First-principles data

1. elementary step CH3C(CH2)C(CH2)(CH3)O* + O* → CH3C(CH)C(CH2)(CH3)O* + OH* on Ru(0001): rev-vdW-DF2 C-H bond length in the transition state (breaking bond) 1.52 Å, H-O separation at the saddle point for the nascent bond 1.29 Å, magnitude of the TS imaginary frequency with the slab atoms held fixed 1593 cm⁻¹, net QTAIM charge on the adsorbate in the transition state -1.61 e, zero-point vibrational energy correction to the forward reaction barrier -0.16 eV
2. ferroelectric orthorhombic hafnium oxide, N_O-V_O, charge 0, spin 1/2, on the O site with 3 Hf at a mean 2.10 Å and the O site with 4 Hf at a mean 2.18 Å, about C1 symmetry, nucleus: O with 3 Hf at 2.04 to 2.13 Å, 3.23 Å from the atom with the most spin: PBEsol on HSE06 geometries (remark: the electron may be partly the host's own) ¹⁷O Fermi contact term -12.8 MHz, anisotropic ¹⁷O hyperfine coupling constant b (A∥ = a + 2b) -3.54 MHz, electric quadrupole interaction constant eQV_zz/h of O-17 1.21 MHz, integrated spin magnetization in the atom's Voronoi volume 0.050 electrons